According to LAK on r²SCAN geometries, a Ga atom (bonded to 4 O; to 5 O without the defect; 2.63 Å from the defect) at an O vacancy with one H 2.9 Å away (charge -1; as H on metal; the missing O was bonded to 2 In and 2 Ga; the metals nearest to the vacant site are Zn at 0.9 Å, In at 2.2 Å, In at 2.4 Å, Ga at 2.6 Å and Zn at 3.4 Å) in amorphous mixed oxide of indium, gallium and zinc in the atomic proportions 2:3:1 (remark: such values missed their lab check; a learned potential made the glass; metals trap two of the electrons, and in HSE06 such forms are almost never as stable as charge +1) has a NQCC C_Q for Ga-71 of 21.4 MHz.